## (111)-oriented Si slab with each top Si atom singly terminated by Cl, recoil ejection of SiCl from the surface, kick 25° from the outward normal at a random open azimuth to the group SiCl as a whole, which has 3 Si-Si bonds to the surface and whose Si lies 2.06 Å below the highest atom, 1.15 nm² cell at 0 K, one trajectory after a recoil of 9.819 eV
r²SCAN molecular dynamics results
net rise of the SiCl over the first 115.02 fs: 3.55 Å
net rise of the SiCl over the first 142.56 fs: 4.04 Å
net rise of the SiCl over the first 176.41 fs: 4.52 Å
net rise of the SiCl over the first 214.72 fs: 5.03 Å